Computed values

According to LAK on r2SCAN geometries, an O atom (bonded to 1 Ga and 2 Zn; 3.85 Å from the defect) at interstitial H (charge -1; as a hydroxyl; nearest metals Zn at 2.5 Å, Zn at 2.5 Å, Zn at 2.6 Å, Zn at 2.8 Å and Zn at 3.0 Å) in amorphous multicomponent oxide with In, Ga and Zn cations in a mole ratio of 1:3:6 (remark: such values missed their lab check; a learned potential made the glass; it may ionize in a larger cell; metals trap two of the electrons, and in HSE06 such forms are almost never as stable as charge +1; the sign means little, as η is near 1) has a NQCC C_Q for ¹⁷O of 3.01 MHz. At the DFT-r2SCAN level, an O atom (bonded to 1 In and 3 Zn; 3.84 Å from the defect) at an O vacancy (charge +2; the missing O was bonded to 1 In, 1 Ga and 1 Zn; nearest metals In at 1.9 Å, Zn at 2.0 Å, Ga at 2.5 Å, Ga at 3.1 Å and Ga at 3.3 Å) in non-crystalline InGaZnO4 formed by cooling at 270 kelvin per picosecond (remark: such values missed their lab check; a learned potential made the glass) shows a NQCC C_Q for ¹⁷O of 2.17 MHz and a ηQ of 0.58. At the DFT-r2SCAN level, an O atom (bonded to 1 In and 2 Ga; 1.64 Å from the defect) at interstitial H (charge +1; as a hydroxyl; nearest metals Ga at 2.3 Å, Ga at 2.3 Å, Ga at 2.5 Å, Ga at 2.9 Å and In at 3.2 Å) in amorphous In-Ga oxide (In:Ga = 1:1) (remark: such values missed their lab check; a learned potential made the glass) shows a NQCC C_Q for ¹⁷O of -4.79 MHz and a ηQ of 0.87. According to DFT-r2SCAN, an O atom (bonded to 2 In and 1 Ga; 2.95 Å from the defect) at an O vacancy (charge 0; the missing O was bonded to 2 Ga and 1 Zn; nearest metals Ga at 1.4 Å, Ga at 1.5 Å, Zn at 2.1 Å, Ga at 2.8 Å and Ga at 3.7 Å) in amorphous multicomponent oxide with In, Ga and Zn cations in a mole ratio of 2:1:1 (remark: such values missed their lab check; a learned potential made the glass) has a NQCC C_Q for ¹⁷O of 4.92 MHz and a ηQ of 0.09. According to HSE06 on r2SCAN geometries, an O atom (bonded to 1 In and 2 Zn; 2.84 Å from the defect) at interstitial H (charge -1; as H on metal; nearest metals In at 1.8 Å, In at 2.1 Å, Ga at 3.3 Å, Zn at 3.4 Å and In at 3.6 Å) in amorphous multicomponent oxide with In, Ga and Zn cations in a mole ratio of 2:2:1 (remark: such values missed their lab check; a learned potential made the glass; usually not the lowest form at this charge) has a NQCC C_Q for ¹⁷O of 4.73 MHz. According to r2SCAN with semicore states, an O atom (bonded to 3 Ga and 1 Zn at 1.92 to 2.16 Å) in amorphous multicomponent oxide with In, Ga and Zn cations in a mole ratio of 1:3:2 (undefected host, quenched structure no. 5) (remark: such values missed their lab check; a learned potential made the glass) has a NQCC C_Q for ¹⁷O of 2.91 MHz. According to HSE06 on r2SCAN geometries, an O atom (bonded to 2 In and 2 Zn; to 2 In and 1 Zn without the defect; 3.58 Å from the defect) at interstitial H (charge -1; as a hydroxyl; nearest metals In at 2.4 Å, In at 2.5 Å, Ga at 2.6 Å, Zn at 2.7 Å and Zn at 2.8 Å) in amorphous multicomponent oxide with In, Ga and Zn cations in a mole ratio of 3:1:2 (remark: such values missed their lab check; a learned potential made the glass; metals trap two of the electrons, and in HSE06 such forms are almost never as stable as charge +1; the sign means little, as η is near 1) has a NQCC C_Q for ¹⁷O of 3.85 MHz. According to DFT-r2SCAN, an O atom (bonded to 3 In and 1 Ga; 2.50 Å from the defect) at an O vacancy holding two H (charge 0; as two H on metals; the missing O was bonded to 3 In; nearest metals In at 2.0 Å, In at 2.2 Å, In at 2.3 Å, Ga at 3.0 Å and Zn at 3.1 Å) in amorphous In-Ga-Zn oxide (In:Ga:Zn = 4:2:3) (remark: such values missed their lab check; a learned potential made the glass) has a NQCC C_Q for ¹⁷O of -2.90 MHz and a ηQ of 0.77. According to DFT-r2SCAN, an O atom (bonded to 4 In; 3.53 Å from the defect) at interstitial H (charge -1; as H on metal; nearest metals In at 1.8 Å, In at 2.2 Å, In at 2.8 Å, In at 3.4 Å and In at 3.5 Å) in non-crystalline In2O3 (remark: such values missed their lab check; a learned potential made the glass; usually not the lowest form at this charge) has a NQCC C_Q for ¹⁷O of 2.86 MHz and a ηQ of 0.26. At the LAK on r2SCAN geometries level, an O atom (bonded to 3 In and 1 Zn; 2.63 Å from the defect) at an O vacancy holding one H (charge -1; as H on metal; the missing O was bonded to 1 In, 1 Ga and 2 Zn; nearest metals Zn at 1.9 Å, Ga at 1.9 Å, In at 2.2 Å, Zn at 2.3 Å and Zn at 3.4 Å) in amorphous multicomponent oxide with In, Ga and Zn cations in a mole ratio of 5:1:6 (remark: such values missed their lab check; a learned potential made the glass; it may ionize in a larger cell; metals trap two of the electrons, and in HSE06 such forms are almost never as stable as charge +1) shows a NQCC C_Q for ¹⁷O of 2.55 MHz. According to LAK on r2SCAN geometries, an O atom (bonded to 3 In; 2.77 Å from the defect) at an O vacancy holding one H (charge +1; as H on metal; the missing O was bonded to 3 In and 1 Zn; nearest metals In at 2.0 Å, In at 2.2 Å, Zn at 2.2 Å, In at 2.7 Å and In at 3.5 Å) in amorphous multicomponent oxide with In, Ga and Zn cations in a mole ratio of 5:1:3 (remark: such values missed their lab check; a learned potential made the glass) has a NQCC C_Q for ¹⁷O of 4.68 MHz. According to LAK on r2SCAN geometries, an O atom (bonded to 2 In and 1 Ga; 3.03 Å from the defect) at an O vacancy holding one H (charge -1; as H on metal; the missing O was bonded to 3 In and 1 Zn; nearest metals In at 1.7 Å, In at 2.0 Å, In at 2.3 Å, In at 3.5 Å and In at 3.9 Å) in amorphous multicomponent oxide with In, Ga and Zn cations in a mole ratio of 10:1:1 (remark: such values missed their lab check; a learned potential made the glass; it may ionize in a larger cell; metals trap two of the electrons, and in HSE06 such forms are almost never as stable as charge +1) has a NQCC C_Q for ¹⁷O of 4.05 MHz. According to LAK on r2SCAN geometries, an O atom (bonded to 3 In; 3.84 Å from the defect) at an O vacancy (charge +2; the missing O was bonded to 4 In; nearest metals In at 2.2 Å, In at 2.2 Å, In at 2.7 Å, In at 3.4 Å and In at 3.7 Å) in amorphous multicomponent oxide with In, Ga and Zn cations in a mole ratio of 4:1:1 (remark: such values missed their lab check; a learned potential made the glass; includes a lasting rearrangement of the glass) has a NQCC C_Q for ¹⁷O of 4.80 MHz. According to LAK on r2SCAN geometries, an O atom (bonded to 3 In at 2.05 to 2.10 Å) in amorphous multicomponent oxide with In, Ga and Zn cations in a mole ratio of 2:1:2 (undefected host, quenched structure no. 3) (remark: such values missed their lab check; a learned potential made the glass) has a NQCC C_Q for ¹⁷O of 6.20 MHz. According to DFT-r2SCAN, an O atom (bonded to 1 In, 1 Ga and 2 Zn at 1.86 to 2.26 Å) in amorphous multicomponent oxide with In, Ga and Zn cations in a mole ratio of 1:1:2 (undefected host, quenched structure no. 1) (remark: such values missed their lab check; a learned potential made the glass) has a NQCC C_Q for ¹⁷O of 1.80 MHz and a ηQ of 0.84. According to DFT-r2SCAN, an O atom (bonded to 2 Ga and 1 Zn; 3.50 Å from the defect) at an O vacancy (charge +2; the missing O was bonded to 1 In and 2 Ga; nearest metals In at 1.8 Å, Ga at 2.1 Å, Ga at 2.9 Å, Zn at 3.2 Å and Ga at 3.3 Å) in amorphous multicomponent oxide with In, Ga and Zn cations in a mole ratio of 1:2:1 (remark: such values missed their lab check; a learned potential made the glass) has a NQCC C_Q for ¹⁷O of -2.60 MHz and a ηQ of 0.68.